Computed values

brownmillerite Sr<sub>2</sub>In<sub>2</sub>O<sub>5</sub> was studied in strained cells' levels (r²SCAN, without spin-orbit coupling), where its conduction-band deformation potential equals 2.6 eV.